First-principles data

Calculations on CH2CHC* decomposition to CHCHC* + H* on the Si termination of C49-TiSi2(021) in the a < c < b cell setting with rev-vdW-DF2 yield a breaking C-H bond distance at the TS of 1.55 Å, a rigid-slab imaginary frequency at the first-order saddle point, given as a positive number of 1035 1/cm, a total net Bader charge of the adsorbed species in the TS geometry of -2.11 e and a zero-point vibrational energy correction to the forward reaction barrier of -0.16 eV.
With HISS, we obtain for interstitial O in a non-crystalline In-Ga-Zn mixed oxide (In:Ga:Zn = 2:1:3 by moles of metal) (at a site where it rests at charge 0 as a peroxide ion, with O bonded to Zn at 1.99 Å, Zn at 2.01 Å, Zn at 2.41 Å, and O bonded to Zn at 2.05 Å, Zn at 2.18 Å, In at 2.27 Å, Fermi level at the conduction band minimum, against ½O2) (remark: a learned potential made the glass; not checked against measurements, and a related check on crystals missed; one site in one model; includes a lasting rearrangement of the glass) a formation energy in charge state 0 of 0.69 eV and a formation energy in charge state -2 of -1.20 eV.
Calculations on the dissociation of YCl3(AsH3) into YCl2(AsH3) and Cl in the gas phase with r²SCAN-D4//ωB97X-D3(BJ) (remark: not checked against measurements) yield a ΔE_diss(0 K) of 5.68 eV.
Calculations on one Pt atom on free-standing monolayer 1H-NbS2 with two S vacancies, one in each face and as close as they can be with rev-vdW-DF2 (remark: the same calculation in r2SCAN+rVV10 missed its lab check) yield a binding energy at the most stable site, relative to the free atom (positive = bound) of 6.89 eV, an energy at the penetration transition state, referenced to the free atom of -5.70 eV, a lowest-energy-site energy with respect to bulk platinum of -0.99 eV, a transition-state energy of through-layer migration, bulk platinum as reference of 0.20 eV, a ΔE at the most stable site, relative to an adatom on the defect-free sheet of -2.62 eV and a transition-state energy of through-layer migration, adatom on the pristine layer as reference of -1.44 eV.
With PBEsol, we obtain for NiAs-type niobium monosulfide (structure optimized with r2SCAN) (remark: the lattice has imaginary phonons at 295 K in one or more functionals) a G/A (ballistic) across (0001) of 0.940 ×10¹⁵ S/m², a G/A (ballistic) across (10-10) of 0.956 ×10¹⁵ S/m², a G/A (ballistic) across (11-20) of 0.949 ×10¹⁵ S/m² and a G/A (ballistic) across (10-11) of 0.956 ×10¹⁵ S/m².
With LAK on r²SCAN geometries, we obtain for a Zn atom (bonded to 4 O at 1.89 to 2.08 Å) in amorphous oxide with a metal composition of In:Ga:Zn = 4:2:3 (undefected host, quenched structure no. 2) (remark: such values missed their lab check; a learned potential made the glass) a ⁶⁷Zn C_Q of -32.9 MHz.
Calculations on an N dangling bond (backed by three Ga) near the interface of Al2SiO5 on GaN(0001) (1.2 Å into the GaN from interface 2, the N face, (000-1), of GaN against Al2SiO5) with HISS (remark: one site in one model; shallow levels aren't counted) yield an energetically favoured charge state with E_F at the top of the GaN valence band of 1 e and a most stable defect charge when the Fermi energy is at the bottom of the GaN conduction band of -1 e.
With PBEsol (partly with r²SCAN force constants) + T-matrix and Boltzmann transport, we obtain for a Ta dopant on a Zn site in ZnInGaO4 (indium gallium zinc oxide) (No. 160) (ordered structure, +3 charge state, defect concentration 1×10²⁰ cm⁻³, 300 K, RTA, electron-phonon scattering neglected) (remark: the same calculation in r2SCAN missed its lab check on dopants that give free carriers; the defect's scattering is probably a little low; the real, disordered material conducts heat much less well) a frequency up to which the spectral thermal conductivity integrates to 50% of κ_lat of 1.2 THz and a phonon mean free path at 50% cumulative thermal conductivity of 270 nm.